Mn2Na3K2I9 (space group R3) | DFT-r2SCAN | net magnetic moment μ: 0.00 μ_B/atom
RbKPdO2 (space group Imm2) | r²SCAN+rVV10 | crystallographic density D_x: 5.23 g/cm^3 | energy above the lowest-energy combination of other phases: 8 meV atom⁻¹ | cohesion energy: 3.57 eV per atom
Zn2Li6Si (space group P-3m1) | DFT-PBE | crystallographic density D_x: 2.48 g/cm^3 | cohesion energy: 2.04 eV per atom | DOS at the Fermi level: 0.34 per eV per atom
CaLiF3 (space group R3c) | PBE0 | calculated direct gap E_g^dir: 10.23 eV | crystallographic density D_x: 2.80 g/cm^3 | energy above the lowest-energy combination of other phases: 70 meV atom⁻¹